First-principles data

r2SCAN meta-GGA gives Ru$_2$ThGe$_2$ [I4/mmm] (elements: metals) a minimum site-exchange energy of two unlike atoms of 3.51 eV.
r2SCAN+rVV10 predicts that GeTeSe [I2$_1$2$_1$2$_1$] (elements: metals) has a minimum site-exchange energy of two unlike atoms of 2.46 eV.
r2SCAN+rVV10 gives Ge4Te3Se4 [P-1] (elements: metals) a minimum site-exchange energy of two unlike atoms of 1.72 eV.
r2SCAN meta-GGA predicts that KCuPtS3 [C2/m] has a minimum site-exchange energy of two unlike atoms of 2.30 eV.
r2SCAN meta-GGA gives Os$_2$CaSi$_2$ [I4/mmm] (elements: metals) a minimum site-exchange energy of two unlike atoms of 2.68 eV.
r2SCAN meta-GGA predicts that Ba$_6$Ge$_5$N$_2$ [Pmmn] has a minimum site-exchange energy of two unlike atoms of 3.03 eV.
r2SCAN meta-GGA predicts that SrLiSb [Pnma] (elements: metals) (remark: another defect is cheaper) has a minimum site-exchange energy of two unlike atoms of 1.56 eV.
r2SCAN meta-GGA predicts that SnZnCu$_2$Se$_3$S [P1] has a minimum site-exchange energy of two unlike atoms of 0.19 eV.
r2SCAN meta-GGA gives ThMgSbN [P4/nmm] (elements: metals) (remark: another defect is cheaper) a minimum site-exchange energy of two unlike atoms of 5.77 eV.
r2SCAN meta-GGA predicts that MnCu$_2$SrN$_2$ [P4/nmm] (elements: metals) has a minimum site-exchange energy of two unlike atoms of 2.15 eV.
r2SCAN+rVV10 gives ThAg$_2$Ba$_2$Te$_5$ [C2/m] (elements: metals) a minimum site-exchange energy of two unlike atoms of 1.04 eV.
r2SCAN meta-GGA gives ZrAgRbSeS$_2$ [Pnma] (remark: another defect is cheaper) a minimum site-exchange energy of two unlike atoms of 1.54 eV.